* rhombohedral InGaZnO$_4$ (indium gallium zinc oxide) (R3m), [0001], [11$\bar{2}$0] shear strain component = +4.5%: GW (G₀W₀@r2SCAN) computed band gap 3.07 eV; vs measured: unstrained InGaZnO4 (R-3m): band gap = 3.5 eV (single crystal)
* orthorhombic Ga$_3$AlPAs$_3$ (Amm2): rSCAN computed band gap 1.35 eV
* monoclinic InAl$_7$N$_5$P$_3$ (Pm): r2SCAN+D3(BJ) volume 14.1 Å³/atom
* PbAl4Sb4S (R3m): WC mean electron mass 0.45 m_e
* monoclinic ScGa$_2$AlN$_4$ (P2/m), cell parameters taken from ScIn$_2$AlN$_4$: HSE06 computed smallest direct gap 2.015 eV
* rhombohedral SnPb$_2$Si (R3m): SCAN+rVV10 (remark: doubtful: it includes the strain energy of another functional's geometry) energy of formation 0.27 eV/atom
* TiTaWPt (P4mm): N12-SX density of states within about 0.2 eV of the Fermi level 0.470 states/eV per atom, mean Fermi velocity 5.007 10⁵ m/s
* zinc metasilicate ilmenite, -2.25% strain along [1$\bar{1}$00], no Poisson relaxation: PBEsol energy relative to the unstrained cell 6.364 meV/atom, uniaxial stress, positive in tension -10.26 GPa
* La3P2S (P-3m1): HSE06 computed band gap 0.00 eV
* orthorhombic Ir$_2$Ni (Immm): PBEsol (remark: without LO-TO splitting) top optical phonon 221 cm-1
* cubic MgInCl$_3$ (Pm$\bar{3}$m): r2SCAN mean electronic relative permittivity 3.803, long-wavelength refractive index (mean over directions) 1.950, birefringence (extraordinary less ordinary index) 0.000
* monoclinic Y$_2$CuGa$_3$ (Cm): PBEsol bulk modulus 86 GPa
* monoclinic TaW$_2$Ru (Pm): PET-OMAD-S (machine-learned potential) volume 15.6 Å³/atom
* RhNiSb (P4/nmm): vdW-DF2 density of states within about 0.2 eV of the Fermi level 0.227 states/eV per atom
* orthorhombic Be$_2$CdZnTe$_2$Se$_2$ (Pmm2): PBEsol mean electron mass 0.19 m_e
* YInSe2 (R-3m): PBEsol elastic constant C13 28.89 GPa, elastic constant C33 80.64 GPa, elastic constant C44 29.44 GPa, Poisson's ratio (Hill average) 0.251, longitudinal speed of sound in a polycrystal 3.716 km/s, transverse speed of sound in a polycrystal 2.142 km/s
* Sr2Pd3In (R-3m): r2SCAN+D3(BJ)-ATM energy of formation -0.69 eV/atom
* rhombohedral MgAl$_2$SnO$_6$ (R3): PBEsol hole mass (harmonic mean over directions) 1.757 m_e, shear modulus (Hill average) 110.4 GPa, Young's modulus (Hill average) 277.9 GPa, elastic constant C11 373.3 GPa, elastic constant C12 143.4 GPa
* orthorhombic Nb$_3$MoCo$_2$ (Fmm2): PET-OMat-S (machine-learned potential) energy of formation -0.11 eV/atom
* trigonal GaB$_3$As$_3$Sb (P3m1): r2SCAN volume 16.9 Å³/atom
* rhombohedral Y$_2$ZnGeO$_6$ (R$\bar{3}$): r2SCAN lowest optical phonon at the zone centre (negative if imaginary) 77.73 cm⁻¹
* orthorhombic Ga$_3$In$_2$As$_4$Sb (Imm2): PBEsol elastic Debye temperature 267.3 K
* tetragonal MgCoGa (I4mm): HISS (remark: doubtful; without LO-TO splitting) top optical phonon 272 cm-1
* In2Ga3Al2As7 (R3m): r2SCAN lowest optical phonon at the zone centre (negative if imaginary) 31.72 cm⁻¹, mean lattice thermal conductivity at 300 K 16.91 W/(m K), lattice thermal conductivity across the c axis at 300 K 20.22 W/(m K), lattice thermal conductivity along the c axis at 300 K 10.28 W/(m K), mean lattice thermal conductivity at 300 K with a single isotope of each element 17.07 W/(m K)